Calculated properties

Formula	Space group	System	Method	Result
Au3Cu5Sn8	P2/m, no. 10	lead-for-tin substitution (PbSn) (site 3 of 4), 1 in 16	r2SCAN meta-GGA	a-axis lattice constant 5.225 angstrom; unit-cell edge length b 4.220 angstrom; unit-cell edge length c 14.74 angstrom; mean distance between the dopant and its 6 nearest neighbours 2.870 angstrom; relative change in volume per atom 0.707 %
AgBa2Sb	Fm-3m, no. 225	zinc-for-silver substitution (ZnAg), 1 in 8	r2SCAN meta-GGA	a-axis lattice constant 8.334 angstrom; mean distance between the dopant and its 8 nearest neighbours 3.651 angstrom; relative change in volume per atom 0.171 %
MnNaSb	P4/nmm, no. 129	iron-for-manganese substitution (FeMn), 1 in 8	DFT (PBEsol)	a-axis lattice constant 4.287 angstrom; unit-cell edge length c 7.390 angstrom; mean distance between the dopant and its 4 nearest neighbours 2.630 angstrom; relative change in volume per atom -1.486 %
Ba2Ag2PBi	P-6m2	Cs substituting for Ba, 25% Cs	DFT (PBEsol)	a-axis lattice constant 4.646 angstrom; unit-cell edge length c 9.724 angstrom; mean distance between the dopant and its 12 nearest neighbours 3.934 angstrom; relative change in volume per atom 5.755 %